Computed values

We ran HSE06 on r²SCAN geometries on a Ga atom (bonded to 4 O; 3.32 Å from the defect) at an O vacancy with one H 2.1 Å away (charge -1; as H on metal; the missing O was bonded to 1 Ga and 2 Zn; the metals nearest to the vacant site are Ga at 1.5 Å, Zn at 1.6 Å, Zn at 1.9 Å, Ga at 3.3 Å and Zn at 3.4 Å) in a-In–Ga–Zn–O with cation ratio In:Ga:Zn = 1:1:4 (remark: such values missed their lab check; a learned potential made the glass; it may ionize in a larger cell; metals trap two of the electrons, and in HSE06 such forms are almost never as stable as charge +1) and found that its ⁷¹Ga quadrupole coupling C_Q (eQV_zz/h) is -9.8 MHz. When a Ga atom (bonded to 4 O; 3.37 Å from the defect) at an O vacancy holding one H (charge -1; as H on metal; the missing O was bonded to 3 Ga; nearest metals Ga at 1.6 Å, Ga at 1.9 Å, Ga at 2.1 Å, Ga at 3.2 Å and Ga at 3.4 Å) in amorphous Ga2O3 is calculated with LAK on r²SCAN geometries (remark: such values missed their lab check; a learned potential made the glass; metals trap two of the electrons; the sign means little, as η is near 1), the ⁷¹Ga quadrupole coupling C_Q (eQV_zz/h) is -11.8 MHz.